Formula & Case & Theory & Remark & E(+2/0) − E_v, orthorhombic Hf0.5Zr0.5O2 [eV] \\
\hline
V_O near the orthorhombic Hf0.5Zr0.5O2(100)/amorphous SiO2 interface & 0.4 Å into orthorhombic Hf0.5Zr0.5O2 from interface 2, site bonded to 1 Hf + 1 Zr & HISS & one site in one model; the same calculation in HSE06 missed its lab check & 5.24 \\